Simulation summary

hydroxylated monoclinic HfO2(-111), with 2.3 terminal OH and 2.3 bridging OH per nm², surface Hf atom (bonded to 6 O, and to Cl of the adsorbate; 1.8 Å below the adsorbate-free surface's top heavy atom; one of 2 alike) beside intact adsorbed InCl3, coverage 0.76 per nm² / HSE06 ΔSCF on r2SCAN+rVV10 geometries (remark: its lab check passed, but had no case like this; its calibration, in a metal, may not carry over; less sure for a transition metal in a compound) / core-level Hf 4f7/2 binding energy (from the vacuum level of the adsorbate-free surface, calibrated to one measured line): 21.42 eV